Computed values

Formula; Space group; Functional; net magnetic moment μ [μB/atom]
GaZn3Mn; C2/c, No. 15; r²SCAN; 0.0